First-principles data

Sn2Cu3Co3 [R-3m] / PBE / magnetic moment 0.4 μB/atom
mu-Co7Nb6 [R-3m] / LDA / magnetic moment 0.0 μB/atom
NbHf2TiO8 [Cmmm], +2.4% biaxial (001) strain at constant perpendicular cell length / PBEsol / magnetic moment 0.1 μB/atom
CuNi2Co2 [R3m] / r²SCAN / magnetic moment 1.0 μB/atom
SnVSe4, 2D sheet / PBE / magnetic moment 0.1 μB/atom
TaCrCo [Amm2] / PBE / magnetic moment 0.0 μB/atom
cubic rubidium trifluoromanganate, biaxially strained by +0.8% in the (001) plane / PBE / magnetic moment 0.0 μB/atom
ZrCuSiAs-type MnLaAsO [P4/nmm], under 4 GPa pressure / SCAN / magnetic moment 0.0 μB/atom
SiZrCrN3 [P3m1] / HSE06 / magnetic moment 0.0 μB/atom
Cr4FeMnS8 [F-43m] / r²SCAN (remark: not the ground state) / magnetic moment 1.5 μB/atom
copper dibromide, 2D sheet / PBEsol / magnetic moment 0.3 μB/atom
V3NbO8 [Cm] / r²SCAN / magnetic moment 0.3 μB/atom
LiFeS2 [C2/m] / HSE06 (remark: not the ground state) / magnetic moment 0.0 μB/atom
MnO [I-4m2], +1.5% biaxial strain in the (001) plane / HSEsol / magnetic moment 0.0 μB/atom
Ni2PdPt [Cm], ferromagnetic configuration / PBEsol / magnetic moment 0.5 μB/atom
CuMgO2 [Ama2] / r²SCAN / magnetic moment 0.3 μB/atom